crystal & symmetry & case & theory & remark & result \\
\hline
elemental ruthenium & P6$_3$/mmc & periodically ordered alloy containing 1 Co_Ru per 16 Ru lattice sites, Ru$_{15}$Co (P$\bar{6}$m2), uncharged cell, stretched in the [0001] direction with all other strains free to relax & PBEsol & not checked against measurements; may be of another magnetic state; earlier instabilities weren't tested; the pure host has one before its peak & ideal tensile strength σ$_{ideal}$ at the first Cauchy stress maximum 43.8 GPa; engineering strain at the peak of the tensile stress–strain curve 10 %; relative change in ideal tensile strength (ITS) compared with the undoped material -8.2 % \\
a-InGaZnO$_4$ at a low density of 5.53 g/cm³ & - & O atom (neighbours Zn at 1.98 Å (which has 4 O), Zn at 2.00 Å (4 O), In at 2.16 Å (5 O), In at 2.20 Å (6 O)), quenched, defect-free, sample ID 7, 1 eV broadening applied, energy calibrant: measured ZnO peak & LAK with a full core hole on r²SCAN geometries & such values missed their lab check; a learned potential made the glass & O K-edge absorption onset at a cross section of 0.25 Mb 532.12 eV; O K-edge XAS centroid (528–548 eV) 538.12 eV; O K-edge XANES peak energy (peak 1 of 2) 533.8 eV; O K-edge absorption peak energy (2nd of 2 peaks) 536.2 eV \\
Al substituted on the Co site at the CoSi$_2$ (fluorite) Σ9 (221)[1$\bar{1}$0] symmetric tilt boundary & - & with 2.36 solute atoms per square nanometre & PBEsol + Landauer transport & the same calculation in r2SCAN missed its lab check on pure metals' clean boundaries; may not be converged & segregation-induced change in GB specific resistance 0.030 fΩ m²; specific resistance 1.93 fΩ m²; electron reflection coefficient R (mean) 61.2 %; G/A (Landauer) 0.3179 ×10¹⁵ S/m² \\
β-Si$_3$N$_4$(0001) with NH$_2$ and NH coverages of 6.0 and 6.0 nm⁻² & - & band of the antisymmetric Si-N stretch of N bonded to Hf and two Si (one mode per cell) at the reacting site before the step N-H* + N-HfCl3* → (N)2HfCl2* + HCl (earlier: HfCl4 binds at N-H and loses Cl as HCl), cell covering 1.5 square nanometres & rev-vdW-DF2 & not checked against measurements & infrared intensity per cell for polarization perpendicular to the surface 55 km/mol \\